First-principles data

- Mo2Nb in I4/mmm: DFT-LDA (remark: doubtful: it includes the strain energy of another functional's geometry) formation energy -0.09 eV/atom
- InPtSr in Pnma: DFT (PBEsol) formation energy -0.76 eV/atom
- FeSeO4 in Pmn21: r2SCAN meta-GGA (remark: not the ground state) formation energy -0.90 eV/atom
- AsSnTe3 in R3m, 2D sheet, 1-layer: vdW-DF2 (remark: doubtful: it includes the strain energy of another functional's geometry) formation energy 0.11 eV/atom
- AuGaPd2Sc4 in R-3m: r²SCAN+SOC (remark: doubtful: it includes the strain energy of another functional's geometry) formation energy -0.87 eV/atom
- CaTaNbRu3 in I4/mmm: HSE06 hybrid DFT formation energy -0.40 eV/atom
- Ag3Ca4MgSr4 in P1: vdW-DF-cx (remark: doubtful: it includes the strain energy of another functional's geometry) formation energy -0.16 eV/atom
- Ga3NPSb in P3m1: PET-MAD-S 1.6 (machine-learned potential) formation energy -0.08 eV/atom